diamond-structure Si (Fd-3m) in which Mn replaces 0.781% of the atoms (N_Mn = 3.9×10²⁰ cm⁻³), neutral dopants arranged periodically, fixed undoped r2SCAN cell, without spin-orbit interaction; DFT-r2SCAN (remark: not checked against measurements; the valence band edge is ill-defined); calculated mean energy of the second-lowest majority-spin Mn d level in the gap above the valence band edge: 0.54 eV; calculated bottom of the second-lowest majority-spin Mn d level in the gap (above the valence band edge): 0.49 eV; calculated top of the second-lowest majority-spin Mn d level in the gap (above the valence band edge): 0.67 eV; filling of the second-lowest in-gap Mn d level (majority spin): 0.0 %; share on Mn of the second-lowest majority-spin Mn d level in the gap: 26 %